{"formula": "LiNiSn", "sg": "P63/mmc", "case": "(10-10) surface, no spin", "xc": "DFT (r2SCAN)", "surface energy per unit area [J/m^2]": 0.9}
{"formula": "WMnCo2", "sg": "No. 225", "xc": "DFT (r2SCAN)", "net spin moment [Bohr magnetons per atom]": 1.7}
{"formula": "(310)-oriented RbLaTi2O6 surface", "sg": "No. 221", "xc": "r2SCAN+rVV10", "surface energy per unit area [J/m^2]": 1.4}
{"formula": "IrVO4", "sg": "No. 14", "xc": "hybrid DFT (HSE06)", "cell volume per atom [Å^3/atom]": 10}
{"formula": "Lu2BiO2", "sg": "No. 164", "xc": "r2SCAN+rVV10", "net spin moment [Bohr magnetons per atom]": 0.0}
{"formula": "LaNb3O9", "sg": "No. 33", "xc": "hybrid DFT (HSE06)", "theoretical VBM–CBM gap [eV]": 3.7, "measured": "LaNb3O9 (perovskite): band gap = 3.22 eV"}
{"formula": "SrFe2O4", "sg": "No. 97", "xc": "r2SCAN+U", "enthalpy of formation [eV atom⁻¹]": -1.9}
{"formula": "Y12O12(CN2)4TeSe", "sg": "P2/m", "xc": "DFT (r2SCAN)", "K_0 [GPa]": 123}